Simulation summary

- α-cristobalite SiO₂(101) with a single-silanol density of 4.9 nm⁻², band of the wag of CH2 bonded to C and Si (one mode per cell) at the reacting site after the step O-H* + Si(nPr)Cl3 → O-Si(nPr)Cl2* + HCl, A_cell = 1.6 nm²: PBEsol (remark: not checked against measurements; the product may have lower forms; rough, from few k-points) infrared intensity per cell, sum of the two in-plane polarizations 6.9 km/mol